PBEsol gives Hg3STe2 in P3m1, trigonal a lowest optical phonon at the zone centre (negative if imaginary) of 14.68 cm⁻¹.
MACE-MPA-0+D3(BJ) (machine-learned potential) predicts that C2H7ClN4O4Te in P-1, triclinic has a lowest optical phonon at the zone centre (negative if imaginary) of 37.80 cm⁻¹.
PET-MAD-S 1.6 (machine-learned potential) predicts that La3Au3Bi2AsH3 in R3, rhombohedral has an elastic constant C44 of 31.86 GPa, a Poisson's ratio (Hill average) of 0.292, a longitudinal speed of sound in a polycrystal of 3.146 km/s, a transverse speed of sound in a polycrystal of 1.706 km/s and an elastic Debye temperature of 204.8 K.
MS2 predicts that HfSn2GeO8 in Cmmm, orthorhombic (remark: doubtful: it includes the strain energy of another functional's geometry) has an energy of formation of -2.29 eV per atom.
HISS predicts that cerium oxytelluride in I4/mmm, tetragonal has a net moment of 0.40 μB per atom.
PBEsol gives VSiC2 in R3m a lowest optical phonon at the zone centre (negative if imaginary) of 167.5 cm⁻¹.
HSE06 gives AgSc3As2Te2 in P-4m2, tetragonal (cell parameters taken from AgIn3As2Te2) a theoretical smallest direct gap of 1.721 eV.
PBEsol gives Nb2CN in P-3m1, trigonal ((10-10) in-plane biaxial strain of -0.75%) a density of states within about 0.4 eV of the Fermi level of 0.392 states/eV per atom, an energy relative to the unstrained cell of 2.598 meV/atom and a mean in-plane stress, positive in tension of -5.059 GPa.